Calculated properties

harmonic transition-state theory on r2SCAN+rVV10//rev-vdW-DF2 gives the reaction Si2H6* → SiH3SiH2* + H* on Si-terminated C54-TiSi2(111) precovered with 4.4 CH3CH(CH3)O per nm² (1.36 nm² cell) (remark: the same calculation in rev-vdW-DF2 missed its lab check on clean surfaces' barriers; the surface itself rearranges; the layer rearranges into a higher form than its reference, and a lower one may exist; an adsorbed state may be short-lived; the layer has a lower arrangement that the search missed; counts from the reactant's rearranged layer; the top may be too high, as its layer is in a higher form than the reactant's; the search may have missed a lower arrangement of the layer; the barrier may be far too high, as the top wasn't joined to the reactant; no saddle, as the path falls straight to the products; further bonds break past the saddle) a log10 of the backward rate constant in s⁻¹ (300 °C, per site at unit coverages) of 8.5.

PBEsol on r2SCAN geometries gives Bi on Cu's site at the coherent twin boundary on (111) in Cu [Fm-3m] (remark: not checked against measurements) a segregation energy (on the site nearest the fault plane, negative if bound) of -0.075 eV.

r²SCAN gives boron segregated at the Mo(001)∥TiN(001) coincidence interface (one solute atom per 0.79 nm², matched at 8:9 surface cells, rotated by 45°, TiN strained by -0.7% and -0.7%) (remark: not checked against measurements; an idealized interface, with no sites tried inside the TiN) a free-surface segregation energy from an interstitial site in bulk Mo (negative if bound) (solute on the TiN fracture surface) of -0.15 eV.

RPA on r2SCAN's orbitals predicts that an extra Cu atom in amorphous Y2Si2O7 (charge +1, mean over cells) (remark: not checked against measurements; a learned potential made the glass; from 1 of 2 cells) has a change from r2SCAN in the barrier to migrate 10 Å from its lowest site of -0.08 eV.

CCSD(T)//ωB97X-D3(BJ) predicts that the gas-phase proton-transfer reaction Ga(C2H5)3 + HI → Ga(C2H5)2I + C2H6 has a reaction enthalpy at 298 K of -167.4 kJ/mol.

rev-vdW-DF2 predicts that Pt adatom on a freestanding 1T-phase PtSe2 monolayer (remark: such values missed their lab check) has a transition level above valence band (+1/0) of 0.11 eV, a transition level below conduction band (+1/0) of 1.19 eV, a transition level relative to the vacuum level (+1/0) of -5.75 eV, a transition level above valence band (0/-1) of 1.39 eV, a transition level below conduction band (0/-1) of -0.09 eV and a transition level relative to the vacuum level (0/-1) of -4.47 eV.

HISS predicts that N_O in beta-Ga2O3 (on the O site with 3 Ga neighbours at a mean 1.87 Å, net spin 0 μB at charge +1 and 1 μB at charge 0) (remark: a lower electronic state was found; one vibration describes it poorly; such values missed their lab check) has a Huang Rhys factor (charge +1, from the geometry of charge 0) of 31, an effective phonon energy (charge +1, along the +1/0 configuration coordinate) of 86 meV and an effective phonon energy (charge 0, along the +1/0 configuration coordinate) of 36 meV.

B2GP-PLYP-D3(BJ)//ωB97X-D3(BJ) gives SbO(OH) → Sb(OH) + O (gas phase) (remark: not checked against measurements) a bond dissociation energy at 0 K of 4.85 eV.

r2SCAN+rVV10 gives a 4-atom Al nanocluster on the hydroxylated α-Al2O3(0001) surface carrying 15.3 bridging OH per nm² (lowest form found, unreacted with the surface) (remark: this method missed its lab check; may include a change of the surface itself) a binding energy per atom against isolated adatoms (positive if bound) of 0.99 eV, an energy per atom relative to the bulk metal of 1.43 eV, a binding energy per atom against free atoms (positive if bound) of 2.30 eV and an energy to split into adsorbed clusters of 2 and 2 atoms of 2.76 eV.

rev-vdW-DF2 gives the reaction Ta(N(CH3)2)2(NH)* → Ta(HN(CH3)2)(N(CH3)2)N* on N-terminated ε-TaN(10-11) (remark: this method missed its lab check) an activation barrier from the adsorbed reactant of 1.54 eV.

ωB97M-V/C-PCM//B3LYP-D4 gives Nb-N scission by HCl at an oxidized Nb nitride surface (aqueous, cluster model NbO(OH)2-NHNbO(OH)2) (3 further explicit waters, etchant at 1 mol/L, its parts already together, a path on which the metal first binds the new group) (remark: this method missed its lab check; rough, as its top isn't a saddle; the metal has fewer neighbors than in many solids, so may react far more easily than its film; the metal may hold too few waters; ωB97M-V's barriers on metals are below measured ones; forms with a further bridge, which can be much lower, were left out) a Gibbs energy barrier at 25 °C (largest rise from the reactants or any minimum reached first) of 27.7 kJ/mol and a log10 of the Eyring rate per bond in s⁻¹ (25 °C, 1 mol/L of preassociated etchant) of 7.9.

r²SCAN predicts that Pd on Hf's site in monoclinic HfO2 [P21/c] (in its lowest form at each charge) (remark: the supercell may bias an open shell's anisotropy; not checked against measurements) has a lowest principal value of the elastic dipole (positive if it expands the crystal) (charge -1, Fermi level at the valence band top) of -1.0 eV, a middle principal value of the elastic dipole (positive if it expands the crystal) (charge -1, Fermi level at the valence band top) of 4.6 eV and a highest principal value of the elastic dipole (positive if it expands the crystal) (charge -1, Fermi level at the valence band top) of 8.4 eV.